Simulation summary

D022 TiAl₃, 300 K by r2SCAN (remark: metallic, and in good metals electrons carry most of the heat; the lattice part leaves out scattering by electrons, so may be too high) → electronic thermal conductivity by Wiedemann Franz at 300 K 77 W/(m K), lattice thermal conductivity within one 100 nm grain (a) 34 W/(m K), lattice thermal conductivity within one 100 nm grain (b) 34 W/(m K), lattice thermal conductivity within one 100 nm grain (c) 14 W/(m K)
HgPdP₂O₇ (#15) by r2SCAN → rms displacement along one axis at 0 K (Hg) 0.038 Å, rms displacement along one axis at 0 K (Pd) 0.038 Å, rms displacement along one axis at 0 K (P) 0.043 Å, rms displacement along one axis at 0 K (O) 0.064 Å